Relaxed structures from a DFT study of N on C's site at the C core of the 30° Shockley partial in SiC (F-43m)

They can include metastable forms and reference structures, such as a clean host or a free molecule. Learned potentials proposed many of the starting structures, and made any amorphous part.

The defect in the dipole's cell (C287NSi288, charge +1), relaxed in r2SCAN:
576
Lattice="16.4965 -15.1155 0.7512 15.6266 15.1155 -0.6638 0 0 12.3218" pbc="T T T"
C 9.608 7.229 -0.273
Si 20.341 5.347 -0.167
C 20.321 7.227 -0.172
Si 11.406 7.855 -0.189
Si 22.091 7.86 -0.228
C 11.424 9.748 -0.168
C 16.853 2.197 -0.055
Si 13.272 2.825 -0.091
Si 18.618 2.83 -0.08
C 13.221 4.71 -0.142
C 18.572 4.714 -0.124
Si 15.005 5.337 -0.122
C 14.986 7.224 -0.132
Si 16.767 7.849 -0.129
C 16.771 9.737 -0.104
Si 13.22 10.371 -0.108
Si 18.547 10.359 -0.124
C 18.568 12.249 -0.072
Si 11.668 0.299 0.042
Si 16.937 0.311 0.031
C 13.268 12.262 -0.037
Si 15.066 12.897 -0.019
C 9.971 -0.36 0.118
Si 9.99 -2.253 0.231
Si 20.633 -2.188 0.179
C 22.52 -5.336 0.318
C 24.322 -2.761 0.334
Si 8.252 -4.813 0.369
Si 24.316 -4.681 0.387
C 8.271 -2.986 0.366
C 6.463 -5.388 0.454
Si 4.703 -2.241 0.546
Si 26.15 -2.173 0.652
C 4.731 -0.33 0.657
Si 3.037 0.313 0.741
C 31.684 -0.322 0.843
Si 29.927 0.317 0.896
C 3.242 2.207 0.921
C 26.304 -0.286 0.954
Si 5.034 2.827 0.952
Si 26.523 2.895 1.136
C 5.104 4.695 1.072
C 26.545 4.767 1.169
Si 6.906 5.322 1.184
Si 8.709 7.873 1.24
C 7.363 -0.485 1.268
C 8.763 2.143 1.323
C 24.752 2.348 1.256
C 10.522 4.7 1.329
Si 22.994 5.388 1.286
C 22.983 7.257 1.295
Si 10.568 2.812 1.387
Si 21.272 2.846 1.401
C 15.903 4.711 1.426
C 21.235 4.729 1.364
Si 12.316 5.335 1.381
Si 17.678 5.339 1.416
C 12.303 7.224 1.365
C 17.657 7.224 1.407
Si 19.432 7.849 1.379
Si 14.093 7.851 1.405
C 14.105 9.741 1.432
C 19.43 9.733 1.399
Si 15.892 10.368 1.447
C 23.088 -0.31 1.49
C 14.179 2.195 1.472
C 19.515 2.205 1.465
Si 15.953 2.825 1.473
C 15.933 12.26 1.509
Si 17.717 12.892 1.496
C 12.524 -0.325 1.619
C 17.845 -0.318 1.583
Si 9.008 0.264 1.576
Si 14.281 0.309 1.583
Si 19.601 0.32 1.55
Si 24.728 0.529 1.591
C 14.403 -12.902 1.692
Si 16.183 -12.271 1.671
C 16.231 -10.382 1.731
Si 18.013 -9.752 1.741
Si 16.22 -4.719 1.738
C 16.173 -2.834 1.688
Si 12.611 -2.211 1.707
Si 17.943 -2.203 1.684
Si 12.689 -9.736 1.779
C 12.691 -7.856 1.797
C 18.032 -7.864 1.765
Si 14.464 -7.231 1.766
Si 19.818 -7.238 1.8
C 14.446 -5.347 1.753
C 19.812 -5.349 1.781
Si 10.889 -4.736 1.817
Si 21.598 -4.712 1.829
C 10.855 -2.852 1.782
C 21.557 -2.824 1.764
Si 7.359 -2.304 1.847
Si 23.334 -2.158 1.785
C 23.415 -7.891 1.92
Si 9.135 -7.247 1.897
C 9.124 -5.377 1.91
C 25.22 -5.333 1.965
Si 5.576 -4.766 2.009
C 5.59 -2.888 2.036
Si 27.026 -4.727 2.111
Si 5.789 0.245 2.103
C 27.066 -2.834 2.188
Si 28.883 -2.216 2.262
C 2.189 -0.325 2.276
Si 0.438 0.314 2.326
C 29.031 -0.322 2.415
Si 27.296 0.324 2.503
N 5.964 2.154 2.497
C 27.379 2.225 2.646
Si 25.66 5.386 2.732
Si 7.853 2.757 2.794
Si 23.89 2.948 2.825
C 7.798 4.65 2.768
C 23.876 4.801 2.815
Si 9.612 5.319 2.842
C 9.604 7.222 2.809
C 22.164 2.225 2.941
C 13.219 4.706 2.939
Si 20.343 5.349 2.913
C 14.987 7.224 2.948
C 20.323 7.231 2.908
Si 11.404 7.853 2.892
Si 22.094 7.867 2.852
C 11.419 9.748 2.913
Si 22.224 0.332 3.041
C 11.48 2.183 2.965
C 16.856 2.198 3.024
Si 13.269 2.819 2.991
Si 18.619 2.831 2.999
C 18.574 4.716 2.955
Si 15.004 5.336 2.959
Si 16.77 7.852 2.952
C 16.778 9.742 2.976
Si 13.216 10.371 2.974
Si 18.559 10.367 2.957
C 13.259 12.263 3.046
C 18.604 12.265 3.006
C 15.191 -0.321 3.128
C 20.486 -0.31 3.118
Si 11.589 0.3 3.134
Si 16.946 0.312 3.109
Si 15.056 12.896 3.064
C 17.061 -12.904 3.201
Si 18.847 -12.269 3.211
C 13.511 -2.84 3.246
C 18.855 -2.833 3.249
Si 15.273 -2.206 3.216
C 9.791 -0.343 3.218
Si 13.528 -12.265 3.252
C 13.567 -10.375 3.304
C 18.904 -10.383 3.283
Si 20.693 -9.759 3.339
Si 15.344 -9.748 3.281
C 15.354 -7.861 3.302
Si 17.134 -7.233 3.302
C 11.786 -5.357 3.342
C 17.121 -5.347 3.288
Si 13.553 -4.723 3.294
Si 18.901 -4.719 3.304
Si 9.947 -2.223 3.315
Si 20.629 -2.194 3.264
C 10.032 -7.864 3.41
C 20.722 -7.869 3.355
Si 11.802 -7.235 3.35
Si 22.516 -7.238 3.431
C 22.522 -5.332 3.398
C 24.331 -2.751 3.41
C 6.455 -5.371 3.534
Si 8.218 -4.738 3.454
Si 24.318 -4.677 3.467
C 8.18 -2.815 3.454
Si 4.77 -2.243 3.62
Si 26.179 -2.185 3.73
C 4.96 -0.326 3.706
Si 3.141 0.302 3.803
C 31.656 -0.323 3.929
C 26.421 -0.318 4.046
Si 29.905 0.318 3.987
Si 24.774 0.528 3.957
C 3.276 2.198 3.973
Si 5.059 2.818 4.063
C 5.108 4.698 4.121
Si 26.537 2.903 4.222
C 24.782 2.342 4.342
C 26.551 4.772 4.251
Si 6.907 5.322 4.273
Si 8.709 7.874 4.322
C 8.736 2.122 4.412
C 10.515 4.69 4.412
C 21.233 4.73 4.445
Si 22.992 5.391 4.373
C 12.302 7.221 4.445
C 22.982 7.259 4.375
C 14.182 2.194 4.55
C 19.512 2.205 4.545
Si 10.559 2.797 4.47
Si 21.268 2.847 4.484
C 15.903 4.71 4.506
Si 12.314 5.33 4.463
Si 17.678 5.339 4.496
C 17.657 7.223 4.487
Si 14.093 7.85 4.485
Si 19.431 7.848 4.46
C 14.106 9.74 4.51
C 19.428 9.73 4.483
Si 15.893 10.368 4.526
C 23.198 -0.273 4.596
Si 14.286 0.308 4.645
Si 19.589 0.32 4.64
Si 15.954 2.825 4.552
C 15.936 12.26 4.582
Si 17.722 12.895 4.568
C 12.532 -0.328 4.668
C 17.837 -0.318 4.668
C 14.396 -12.902 4.774
Si 16.178 -12.269 4.753
C 16.229 -10.38 4.812
Si 18.011 -9.748 4.824
C 18.032 -7.861 4.846
Si 14.465 -7.23 4.848
C 14.446 -5.346 4.836
Si 16.219 -4.719 4.821
C 10.856 -2.858 4.837
C 16.172 -2.834 4.772
C 21.574 -2.81 4.843
Si 12.611 -2.214 4.774
Si 17.94 -2.203 4.766
Si 8.931 0.251 4.825
Si 12.693 -9.733 4.862
C 12.692 -7.854 4.881
Si 19.819 -7.234 4.881
C 19.815 -5.343 4.861
Si 10.889 -4.739 4.884
Si 21.604 -4.704 4.91
Si 23.364 -2.14 4.872
C 23.416 -7.89 4.997
Si 9.135 -7.25 4.958
C 9.125 -5.382 4.956
C 25.218 -5.332 5.045
Si 5.572 -4.768 5.1
C 5.576 -2.894 5.148
Si 7.338 -2.299 5.105
Si 27.024 -4.727 5.198
C 27.061 -2.835 5.281
C 2.206 -0.321 5.318
Si 28.877 -2.21 5.351
Si 0.449 0.315 5.381
Si 5.726 0.286 5.371
C 29.007 -0.315 5.518
Si 27.25 0.337 5.604
C 5.961 2.177 5.58
C 7.343 -0.49 5.684
C 27.379 2.231 5.732
C 7.808 4.672 5.848
Si 25.656 5.389 5.812
Si 7.802 2.765 5.877
Si 23.896 2.907 5.894
C 23.88 4.78 5.89
Si 9.608 5.325 5.925
C 9.608 7.229 5.888
Si 22.091 7.86 5.933
C 11.496 2.184 6.043
C 22.16 2.226 6.016
C 13.222 4.71 6.018
C 18.572 4.714 6.036
Si 15.005 5.337 6.039
Si 20.34 5.347 5.994
C 14.986 7.224 6.028
C 20.321 7.227 5.988
Si 16.767 7.85 6.032
Si 11.406 7.855 5.972
C 11.424 9.748 5.993
Si 18.547 10.361 6.038
Si 22.258 0.344 6.103
C 16.853 2.197 6.106
Si 13.274 2.825 6.068
Si 18.618 2.83 6.081
C 16.771 9.737 6.057
Si 13.22 10.371 6.053
C 18.569 12.249 6.089
C 13.269 12.262 6.123
Si 15.067 12.897 6.142
C 15.174 -0.32 6.211
C 20.503 -0.304 6.182
Si 11.67 0.298 6.202
Si 16.937 0.311 6.192
C 17.07 -12.905 6.271
Si 13.527 -12.265 6.337
Si 18.861 -12.272 6.288
C 13.501 -2.836 6.328
C 18.858 -2.831 6.327
Si 15.266 -2.205 6.298
Si 20.633 -2.187 6.34
C 9.975 -0.362 6.277
C 13.568 -10.376 6.386
C 18.908 -10.385 6.356
Si 20.701 -9.768 6.418
Si 15.345 -9.748 6.363
C 15.356 -7.861 6.383
C 20.724 -7.874 6.431
Si 11.797 -7.231 6.432
Si 17.135 -7.233 6.383
C 11.776 -5.35 6.424
C 17.122 -5.347 6.368
Si 13.547 -4.72 6.376
Si 18.903 -4.718 6.384
Si 9.99 -2.255 6.392
C 10.023 -7.852 6.491
Si 22.517 -7.24 6.511
C 22.52 -5.335 6.478
Si 8.253 -4.817 6.528
Si 24.316 -4.681 6.548
C 8.273 -2.994 6.523
C 24.322 -2.761 6.494
C 6.462 -5.389 6.613
Si 4.705 -2.236 6.709
Si 26.15 -2.173 6.813
C 4.736 -0.335 6.817
Si 3.047 0.318 6.904
C 31.686 -0.321 7.003
C 26.305 -0.285 7.115
Si 29.929 0.318 7.056
C 3.24 2.211 7.072
Si 5.055 2.823 7.133
C 5.1 4.712 7.216
Si 26.524 2.895 7.298
C 26.545 4.767 7.33
C 7.369 -0.502 7.421
C 24.752 2.349 7.418
Si 6.905 5.323 7.352
Si 22.994 5.389 7.447
Si 8.71 7.875 7.402
C 8.784 2.146 7.475
Si 10.568 2.812 7.545
C 10.525 4.702 7.489
C 21.235 4.729 7.525
Si 12.316 5.336 7.542
C 12.304 7.225 7.526
C 22.982 7.258 7.456
Si 19.432 7.849 7.54
C 14.178 2.195 7.633
C 19.515 2.205 7.626
Si 15.952 2.825 7.634
Si 21.272 2.846 7.562
C 15.903 4.71 7.587
Si 17.678 5.339 7.577
C 17.657 7.223 7.568
Si 14.094 7.852 7.566
C 14.106 9.742 7.593
C 19.43 9.732 7.56
Si 15.892 10.368 7.608
C 17.845 -0.318 7.744
C 23.088 -0.31 7.651
Si 9.002 0.268 7.733
Si 14.281 0.309 7.744
Si 19.601 0.32 7.711
C 15.934 12.26 7.669
Si 17.718 12.893 7.657
Si 16.186 -12.271 7.832
C 16.173 -2.834 7.85
Si 17.943 -2.203 7.845
C 12.524 -0.324 7.781
Si 24.728 0.529 7.752
C 14.405 -12.902 7.852
C 16.233 -10.382 7.891
Si 18.016 -9.753 7.904
Si 12.69 -9.736 7.941
C 18.033 -7.865 7.926
Si 14.464 -7.231 7.927
C 14.446 -5.347 7.915
C 19.812 -5.349 7.941
Si 16.22 -4.719 7.9
C 10.854 -2.851 7.944
C 21.558 -2.824 7.924
Si 12.61 -2.21 7.868
Si 23.335 -2.158 7.946
C 12.691 -7.855 7.959
Si 19.819 -7.239 7.961
Si 10.888 -4.735 7.978
Si 21.598 -4.712 7.99
Si 7.359 -2.305 8.004
C 23.416 -7.886 8.08
Si 9.135 -7.247 8.058
C 9.123 -5.377 8.072
C 25.221 -5.331 8.125
Si 5.575 -4.765 8.169
C 5.589 -2.89 8.198
Si 27.027 -4.725 8.273
C 27.067 -2.833 8.348
Si 5.799 0.27 8.275
Si 28.884 -2.216 8.423
C 2.191 -0.325 8.436
Si 0.441 0.315 8.487
C 29.032 -0.321 8.575
Si 27.297 0.324 8.664
C 5.991 2.152 8.664
C 27.381 2.226 8.806
Si 7.818 2.748 8.939
C 7.814 4.665 8.926
Si 25.66 5.387 8.893
Si 23.89 2.949 8.986
C 23.876 4.801 8.976
Si 9.609 5.324 9.002
C 9.609 7.229 8.969
Si 22.094 7.867 9.013
C 11.481 2.184 9.127
C 22.164 2.225 9.102
C 13.219 4.707 9.099
C 18.573 4.716 9.116
Si 15.004 5.336 9.12
Si 20.342 5.349 9.073
C 14.987 7.224 9.109
C 20.323 7.231 9.068
Si 11.405 7.856 9.052
Si 16.769 7.851 9.113
C 16.777 9.741 9.137
C 11.421 9.751 9.074
Si 13.217 10.372 9.135
Si 18.557 10.365 9.117
Si 22.224 0.332 9.202
C 16.855 2.198 9.185
Si 13.267 2.82 9.152
Si 18.619 2.831 9.16
C 13.26 12.264 9.207
C 18.6 12.259 9.168
Si 15.056 12.897 9.224
C 15.191 -0.32 9.289
C 20.486 -0.31 9.279
Si 11.586 0.303 9.295
Si 16.945 0.312 9.27
C 17.063 -12.904 9.361
Si 13.53 -12.265 9.413
Si 18.855 -12.274 9.372
C 18.907 -10.385 9.444
Si 15.346 -9.749 9.442
C 17.121 -5.348 9.449
C 13.511 -2.84 9.407
C 18.855 -2.834 9.41
Si 15.272 -2.206 9.378
Si 20.63 -2.194 9.425
C 9.789 -0.341 9.378
C 13.568 -10.375 9.464
Si 20.701 -9.762 9.499
C 15.355 -7.861 9.463
C 20.723 -7.868 9.516
Si 11.802 -7.235 9.511
Si 17.135 -7.234 9.463
C 11.785 -5.356 9.503
Si 13.552 -4.723 9.455
Si 18.902 -4.721 9.465
Si 9.945 -2.22 9.476
C 10.031 -7.864 9.572
Si 22.517 -7.237 9.592
C 22.523 -5.33 9.559
Si 8.217 -4.736 9.615
Si 24.319 -4.676 9.627
C 8.178 -2.814 9.616
C 24.332 -2.75 9.571
C 6.454 -5.371 9.695
Si 4.766 -2.245 9.783
Si 26.18 -2.185 9.891
C 4.947 -0.348 9.875
Si 3.144 0.302 9.965
C 31.656 -0.322 10.09
Si 29.906 0.318 10.148
Si 24.774 0.528 10.117
C 3.263 2.197 10.149
C 26.421 -0.317 10.207
Si 5.069 2.811 10.207
C 5.106 4.705 10.293
Si 26.538 2.903 10.383
C 26.551 4.772 10.412
Si 6.908 5.323 10.424
C 24.782 2.343 10.503
Si 22.992 5.392 10.534
C 22.982 7.259 10.537
Si 8.71 7.876 10.481
C 8.748 2.128 10.578
Si 10.553 2.799 10.631
Si 21.268 2.847 10.645
C 10.517 4.693 10.572
C 21.233 4.73 10.606
Si 12.313 5.331 10.622
C 12.302 7.222 10.605
C 17.657 7.223 10.648
Si 14.093 7.85 10.646
Si 19.431 7.848 10.621
C 19.428 9.729 10.644
C 14.18 2.195 10.712
C 19.512 2.205 10.706
Si 15.953 2.825 10.713
C 15.903 4.71 10.667
Si 17.678 5.338 10.657
C 14.106 9.74 10.671
Si 15.892 10.368 10.686
C 15.935 12.259 10.744
Si 17.72 12.893 10.727
C 12.531 -0.327 10.829
C 17.837 -0.319 10.829
C 23.198 -0.273 10.757
Si 14.284 0.309 10.806
Si 19.589 0.32 10.801
C 14.397 -12.902 10.935
Si 16.18 -12.27 10.913
C 16.172 -2.834 10.932
Si 12.611 -2.213 10.935
Si 17.941 -2.203 10.927
C 16.23 -10.381 10.973
Si 18.014 -9.75 10.983
Si 12.693 -9.733 11.022
C 12.692 -7.854 11.041
C 18.033 -7.862 11.007
Si 14.465 -7.23 11.009
Si 19.821 -7.237 11.042
C 14.446 -5.346 10.997
C 19.816 -5.345 11.024
Si 10.889 -4.737 11.045
Si 16.22 -4.719 10.981
C 10.855 -2.856 10.998
C 21.574 -2.81 11.005
Si 23.364 -2.14 11.033
Si 8.93 0.263 10.983
Si 9.135 -7.248 11.12
C 9.124 -5.379 11.118
Si 21.605 -4.704 11.07
C 23.417 -7.887 11.158
C 25.219 -5.33 11.206
Si 5.572 -4.77 11.262
C 5.576 -2.898 11.311
Si 7.336 -2.295 11.265
Si 27.025 -4.726 11.358
C 27.061 -2.834 11.442
Si 28.877 -2.21 11.512
C 2.202 -0.323 11.481
Si 0.447 0.314 11.543
Si 5.718 0.286 11.522
C 29.007 -0.315 11.679
C 7.337 -0.482 11.845
Si 27.25 0.337 11.765
C 5.958 2.175 11.786
C 27.379 2.23 11.893
Si 7.8 2.767 12.027
C 7.808 4.674 12.008
Si 25.656 5.389 11.973
Si 23.896 2.907 12.055
C 23.88 4.78 12.051
Si 9.608 5.326 12.081
C 11.492 2.185 12.208
C 22.161 2.226 12.177
C 20.503 -0.304 12.343
Si 22.258 0.344 12.264
C 17.066 -12.906 12.438
Si 18.857 -12.275 12.443
C 15.174 -0.32 12.372
Si 13.527 -12.265 12.497
C 13.568 -10.376 12.546
C 18.908 -10.387 12.521
Si 15.345 -9.748 12.523
C 15.356 -7.861 12.544
Si 17.135 -7.233 12.543
C 17.123 -5.347 12.529
Si 13.547 -4.721 12.536
Si 18.903 -4.718 12.545
C 13.501 -2.836 12.488
C 18.858 -2.831 12.488
Si 15.266 -2.205 12.458
Si 20.701 -9.771 12.573
C 20.725 -7.876 12.599
Si 11.797 -7.231 12.592
C 11.777 -5.35 12.584
C 10.023 -7.851 12.652
Si 22.517 -7.241 12.671
